Computed values

At the r2SCAN+SOC level, Au4Ag [C2/m, #12] shows a density of states within about 0.2 eV of the Fermi energy of 0.263 states/eV per atom.

At the r2SCAN level, SrCaAg2 [P4/mmm] shows a density of states within about 0.2 eV of the Fermi energy of 0.753 states/eV per atom and a ⟨v_F⟩ of 5.086 10⁵ m/s.

According to LDA, Rh4NiZn [C2/m, #12] has a density of states within about 0.2 eV of the Fermi energy of 1.491 states/eV per atom.

At the WC level, a (110)-oriented surface of Hf3Pd5 [P4/mmm, #123] (4.8 Å slab) shows a density of states within about 0.2 eV of the Fermi energy of 0.831 states/eV per atom.